1. gaseous Sn(OAc), name: (acetato)tin: binary-encounter-Bethe (BEB) theory on Hartree-Fock orbitals with an ωB97M-V threshold (remark: not checked against measurements) total cross section for ionization by electron impact at 8 eV 0.433 Å², total cross section for ionization by electron impact at 10 eV 1.03 Å², total cross section for ionization by electron impact at 12 eV 1.63 Å², total cross section for ionization by electron impact at 15 eV 2.63 Å², total cross section for ionization by electron impact at 20 eV 4.68 Å², total cross section for ionization by electron impact at 30 eV 7.80 Å²
2. ordered Hf₀.₅Zr₀.₅O₂ [Pc], nitrogen interstitial defect, polar orthorhombic phase, Hf and Zr in alternate (001) planes, charge -2, spin 1/2, about C1 symmetry, nucleus: Hf with 8 O at 2.06 to 2.34 Å, 4.07 Å from the atom with the most spin: r²SCAN on HSE06 geometries (remark: this charge is never the stable one) Voronoi spin population of the atom 0.023 electrons
3. amorphous In-Ga oxide (In:Ga = 1:1), O atom (bonded to 3 In and 1 Ga at 2.14 to 2.25 Å), defect-free, quenched sample 3: DFT-r2SCAN (remark: such values missed their lab check; a learned potential made the glass) ¹⁷O NMR quadrupolar coupling parameter C_Q 1.87 MHz, quadrupolar asymmetry 0.07
4. one niobium atom on an unsupported 1T-phase PtS₂ monolayer with one sulfur vacancy on the upper side: RPBE on r²SCAN+rVV10 geometries (remark: not checked against measurements; a trap on the path costs more to leave; from below, a trap on the path costs more to leave; assumes that the spin changes freely) through-layer migration barrier for an atom landing on the upper face, relative to its landing site 0.60 eV, energy barrier for penetration through the sheet from below, measured from the landing site 0.04 eV
5. tetragonal (P42/nmc) ZrO₂ co-doped with Y on 6.25% and Ga on 6.25% of the cation sites, with compensating vacancies on 3.12% of the O sites, fully relaxed Zr₂₈Y₂Ga₂O₆₂ supercell, one special quasi-random structure: DFT-r2SCAN (remark: the same calculation in r2SCAN+rVV10 missed its lab check) relative energy with respect to the ferroelectric Pca2_1 phase -24.3 meV per formula unit
6. p(2×2) buckled-dimer model of the bare Si₀.₅Ge₀.₅(100) surface, recoil ejection of Si from the surface, kick along the outward normal to the Si atom, which has 2 Si-Ge and 1 Si-Si bonds to the surface and lies 0.90 Å below the highest atom, 1.22 nm² cell at 0 K, one trajectory after a recoil of 6.718 eV: r²SCAN molecular dynamics ΔE_pot(t = 8.03 fs) 0.68 eV, ΔE_pot(t = 16.8 fs) 1.70 eV, ΔE_pot(t = 24.73 fs) 2.21 eV, ΔE_pot(t = 35.13 fs) 3.23 eV, ΔE_pot(t = 47.83 fs) 4.59 eV, ΔE_pot(t = 65.32 fs) 5.45 eV
7. amorphous SiO2 with 4.1 F per nm², etch step (*O)2SiF2 + CF2(g) → (*O)SiF2-CF2-*O (CF2 inserting into the Si-O back bond), at a site with one Si that starts bonded to F at 1.56, F at 1.58, O at 1.60 and O at 1.61 Å, whose 1.61 Å bond breaks, 1.45 nm² cell: RPBE//r²SCAN+rVV10 (remark: not checked against measurements; one patch of a glass that a learned potential made; one site of one small amorphous model; the surface is metastable, as it has a lower form) binding energy of the reactant to the surface (negative if bound) 0.41 eV, E_rxn (product minus isolated reactants) -0.19 eV, ΔE_rxn (separated reactants → product, best site found) -0.44 eV
8. InGaZnO₄ [P2/m], silicon–vacancy complex (Si_Ga–Va_In), Ga and Zn ordered in rows, charge -1, spin 1/2, on the In site with 6 O at a mean 2.19 Å, about C1 symmetry, nucleus: In with 6 O at 2.13 to 2.23 Å, 5.1 Å from the atom with the most spin: r²SCAN on HSE06 geometries Voronoi spin population of the atom 0.000 electrons
9. acidic hydrolysis of Si(SiH₃)₃–F (a cluster model for Si after halogen-based etching) at its Si–F bond by H₃O⁺ in water, with 3 extra water molecules treated explicitly, 1 mol L⁻¹ etchant, direct pathway involving no adduct: PBE0-D3(BJ)/SMD//B3LYP-D4 (remark: this method missed its lab check; probably too high, as the hydronium must stay beside the bond) Gibbs free energy of association of the separated reactants into the reactant complex at 25 °C 32.3 kJ mol⁻¹, ΔG_PC relative to isolated reactants (T = 25 °C) 53.7 kJ mol⁻¹
10. rutile TiO₂ with 2 La_Ti and 2 H_i per 8-f.u. cell, lowest-energy configuration in the search, zero-stress geometry, symmetry P1, a ≤ b along the parent rutile axes: DFT-PBEsol (remark: the same calculation in PBEsol on the r2SCAN+rVV10 structure missed its lab check; the rutile cell is probably only metastable; the rutile cell is partly reconstructed) optical dielectric constant ε_opt (E ∥ a) 4.99, optical dielectric constant along the b axis 5.13, optical-frequency dielectric constant for E ∥ c 5.53
11. adsorbed Al(CH₃)F on the Al-terminated γ-TiAl(110) surface: RPBE//rev-vdW-DF2 (remark: the same calculation in rev-vdW-DF2 missed its lab check) ΔE_form (ref. Al(s), CH₄(g), HF(g), H₂(g)) -1.54 eV
12. gas-phase reaction SiCl(CH3)3 + cyclo[OSiH2OSiH2OSiH2] → Si(CH3)3(OSiH2OSiH2OSiH2Cl), second reactant: a molecular model of a siloxane ring of three Si; surface modeled: silica: transition-state theory with Eckart tunneling on ωB97M-V//ωB97X-D3(BJ) (remark: not checked against measurements; part of the path wasn't followed, so the barrier may be higher) log10 per-collision reaction probability (HPL, 100 °C) -25.7, log10 per-collision reaction probability (HPL, 200 °C) -21.5, log10 per-collision reaction probability (HPL, 300 °C) -18.7, log10 per-collision reaction probability (HPL, 400 °C) -16.8
13. reaction IrCp(CO)2(g) + 5 NH3(g) → Ir(s) + 5 HCN(g) + 2 CO(g) + 15/2 H2(g): optB88-vdW//rev-vdW-DF2 (remark: this method missed its lab check, putting depositions too far uphill) electronic energy of reaction 10.62 eV, reaction Gibbs energy at 200 °C with all gaseous species at partial pressures of 1 bar 3.29 eV, reaction Gibbs energy at 300 °C with all gaseous species at partial pressures of 1 bar 2.14 eV, reaction Gibbs energy at 400 °C with all gaseous species at partial pressures of 1 bar 0.98 eV
14. amorphous In-Ga-Zn oxide (In:Ga:Zn = 1:1:2), O atom (neighbours Zn at 1.89 Å (which has 4 O), Zn at 1.93 Å (4 O), Zn at 2.04 Å (4 O), Zn at 2.40 Å (5 O)), defect-free, quenched sample 2, 1 eV broadening, energy scale calibrated to ZnO's measured peak: LAK with a full core hole on r²SCAN geometries (remark: such values missed their lab check; a learned potential made the glass) onset energy of the oxygen K-edge NEXAFS spectrum at the 0.25 Mb level 531.88 eV, intensity-weighted mean energy of the O K-edge absorption (528–548 eV) 538.42 eV, O K-edge XANES peak energy (peak 1 of 3) 535.3 eV, position of the 2nd of 3 oxygen K-edge absorption peaks 541.4 eV, hν at O K-edge XAS peak 3 of 3 545.9 eV
15. Lu5Pb3 [P63/mcm], r2SCAN structure: PBEsol + Boltzmann transport with a constant relaxation time (remark: the same calculation in r2SCAN missed its lab check on Hall coefficients for a constant mean free path) low-field ordinary Hall constant at 295 K for a field applied along the a direction (positive if hole-like) -22.3 ×10⁻¹⁰ m³/C, weak-field ordinary Hall constant at 295 K for a c-axis field (positive if hole-like) -10.3 ×10⁻¹⁰ m³/C, orientation-averaged normal Hall coefficient at 295 K (low field, negative for n-type conduction) -18.3 ×10⁻¹⁰ m³/C
16. Hf₀.₅Zr₀.₅O₂ (Pca2₁), film orientation (001), biaxial strain +3%, one Hf₁₆Zr₁₆O₆₄ SQS, switching path: uniform, polar ↔ spacer layer swap: r²SCAN+rVV10 (remark: not checked against measurements; the path passes a structure below both polar states) switching barrier E_b 7.7 meV per formula unit
17. rutile TiO₂ with 2 Ti replaced by Ga and 1 oxygen vacancy in a supercell of 8 formula units, lowest-energy configuration found, (110) film epitaxially strained to SnO₂, space group P1, ideal rutile axes with a ≤ b, single domain at 0 K and constant strain: DFT (LDA) (remark: the same calculation in r2SCAN+rVV10 missed its lab check; for one orientation of the dopants; the cell is polar, so this may be a frozen ferroelectric's response; undoped rutile TiO2 comes out much too soft) avg. static dielectric constant κ 43.8, out-of-plane static dielectric constant 32.4, static relative permittivity along the a axis 41.9, ε_b(0) 48.8, c-axis static κ 40.7
18. Zr₅AlSb₃ [P6₃/mcm], r2SCAN-optimized geometry: LAK + Boltzmann transport with a constant mean free path (remark: the same calculation in r2SCAN missed its lab check) low-field ordinary Hall constant at 295 K for a field applied along the a direction (positive if hole-like) 6.87 ×10⁻¹⁰ m³/C, weak-field ordinary Hall constant at 295 K for a c-axis field (positive if hole-like) -10.2 ×10⁻¹⁰ m³/C, orientation-averaged normal Hall coefficient at 295 K (low field, negative for n-type conduction) 1.19 ×10⁻¹⁰ m³/C
19. Mo-terminated A15 Mo3Al(001) / 8.2 O atoms per nm² / AlMo2-terminated A15 Mo3Al(001) junction, layers listed bottom to top, close-packed directions aligned: DFT-r2SCAN (remark: an idealized interface; a lower structure may exist) oxygen net Bader charge per unit area -12.1 e/nm²
20. N-doped Σ9 (221)[11̄0] symmetric tilt grain boundary in bcc Mo, one impurity atom per 0.89 nm²: RPBE (remark: the same calculation in r2SCAN missed its lab check) segregation energy from interstitial solution in bulk molybdenum to the energetically most favourable site (negative if bound) -2.21 eV
21. Cl-covered Si(001)-2×1, strained by −1.5% in its plane, reaction SiCl2(g) + Cl* → SiCl3* (insertion in a surface bond) at a surface Si atom, 2.29 nm² cell: r²SCAN+rVV10 (remark: not checked against measurements) binding energy before reaction (negative if bound) -0.28 eV, energy change on going from the separated reactants to the product -1.56 eV
22. shorted metal-ferroelectric-metal structure of Pca2_1 HfO₂(001) with Nb(110) as top and bottom electrodes, body-centred cubic Nb strained onto a film of 8 cation planes, atomically abrupt contacts, single-domain state, zero of polarisation at cubic fluorite: HSE06 band edges on the r²SCAN+rVV10 line-up (remark: this method missed its lab check) n-type Schottky barrier with polarisation pointing away from the interface 1.97 eV, conduction-band offset from the electrode Fermi level (P toward the interface) 2.21 eV, Schottky barrier for holes Φ_Bp (P away from the contact) 4.20 eV, p-type SBH (polarization into the interface) 3.96 eV
23. amorphous In-Ga oxide (In:Ga = 1:2), O atom (bonded to 1 In and 2 Ga; 3.36 Å from the defect) (the lower in coupling of 2 such) at an O vacancy (charge 0; the missing O was bonded to 1 In and 2 Ga; nearest metals Ga at 1.6 Å, Ga at 1.7 Å, In at 2.2 Å, In at 3.3 Å and Ga at 3.5 Å): HSE06 on r²SCAN geometries (remark: such values missed their lab check; a learned potential made the glass) ¹⁷O NMR quadrupolar coupling parameter C_Q -5.56 MHz
24. 5-layer stack of MoS2 in AbA BcB CbC BaB AcA stacking, registry given bottom first, anions in caps: optB86b-vdW (remark: not checked against measurements) perpendicular separation of neighbouring atomic planes across the gap between layers 1 and 2 from the bottom 3.036 Å, perpendicular separation of neighbouring atomic planes across the gap between layers 2 and 3 from the bottom 3.058 Å, perpendicular separation of neighbouring atomic planes across the gap between layers 3 and 4 from the bottom 3.036 Å, perpendicular separation of neighbouring atomic planes across the gap between layers 4 and 5 from the bottom 3.036 Å
25. gas-phase dissociative ionization e⁻ + SnH3(tBu) → SnH3⁺ + tBu + 2 e⁻: ωB97M-V//ωB97X-D3(BJ) (remark: not checked against measurements) thermodynamic threshold energy at 0 K 10.05 eV
26. amorphous In-Ga-Zn oxide (In:Ga:Zn = 2:1:3), Zn atom (neighbours O at 1.92, 1.93, 1.99 and 2.14 Å; H at 1.88 Å; nearest metal Zn at 2.64 Å; 1.88 Å from the defect) at interstitial H (charge 0; as H on metal; nearest metals Zn at 1.6 Å, Zn at 1.7 Å, Zn at 1.9 Å, Zn at 3.2 Å and Zn at 3.2 Å): LAK on r²SCAN geometries (remark: a learned potential made the glass; the structure isn't a minimum in HSE06; this form is never the stable one in HSE06) s-projected atomic spin population (PAW sphere) -0.004 electrons, p-orbital spin population in the atom's PAW sphere -0.003 electrons, local d spin magnetization in the PAW sphere 0.030 electrons
27. an O vacancy near the interface of amorphous Al2O3 on amorphous InGaZnO4, 1.2 Å into the amorphous Al2O3 from interface 1, total charge +1, reaction: H in the O vacancy → the vacancy + H on a nearby anion: HSE06 + transition-state theory with a kT/h prefactor (remark: one path at one site in one model; the reactants have a lower arrangement; not checked against measurements) common logarithm of the forward rate coefficient in s⁻¹, with zero-point correction, at 125 °C -9.6, common logarithm of the forward rate coefficient in s⁻¹, with zero-point correction, at 400 °C -0.2
28. β-Si₃N₄, boron–hydrogen complex (B_Si–Hᵢ), charge 0, C1 symmetry, atom: the defect's B, with 3 N as neighbours: DFT-r2SCAN Einstein wavenumber ν̃_E in the stiffest direction with the remaining atoms held fixed 957 cm^-1, Einstein wavenumber along the intermediate principal axis (all other atoms fixed) 890 cm^-1, ν̃_E (softest axis, all other atoms fixed) 551 cm^-1
29. bcc-W(110)/Cl/bcc-W(110) with an interfacial Cl areal density of 12.3 nm⁻², layers listed bottom to top, close-packed directions aligned: r²SCAN + Landauer transport (remark: this method missed its lab check on sharp joins of pure metals; an idealized interface; a lower structure may exist) Sharvin-corrected specific resistance 119 fΩ m², 1 − T̄ (T̄ = mean electron transmission probability) 99.0 %, ballistic Landauer conductance per unit area 0.008332 ×10¹⁵ S/m²
30. Cu [Fm-3m], in tension along [100], other stresses relaxed: DFT-r2SCAN (remark: past the first instability in r2SCAN) true tensile stress at 25% strain 24.7 GPa, true tensile stress at 25.6% strain 25.0 GPa, true tensile stress at 26.2% strain 25.2 GPa, true tensile stress at 27.5% strain 25.9 GPa, true tensile stress at 30% strain 26.8 GPa, true tensile stress at 32.5% strain 27.5 GPa
31. parallel bilayer of H-WTe2 on H-MoTe2 in AbA CaC stacking, sites labeled bottom to top, uppercase for anions and lowercase for cations, strained to the same lattice parameter: HSE06-D3(BJ) on r²SCAN+rVV10 geometries (remark: not checked against measurements) potential step (top vacuum minus bottom vacuum) 79.9 mV
32. amorphous In-Ga-Zn oxide (In:Ga:Zn = 1:3:6), Zn atom (neighbours O at 1.90, 1.94 and 2.08 Å; H at 1.72 Å; nearest metal In at 2.84 Å; 1.72 Å from the defect) at an O vacancy holding two H (charge 0; as two H on metals; the missing O was bonded to 1 In, 1 Ga and 1 Zn; nearest metals Ga at 2.2 Å, Zn at 2.2 Å, In at 2.3 Å, Zn at 3.3 Å and Zn at 3.5 Å): HSE06 on r²SCAN geometries (remark: such values missed their lab check; a learned potential made the glass) ⁶⁷Zn quadrupole coupling constant (C_Q) 25.2 MHz, quadrupolar asymmetry 0.64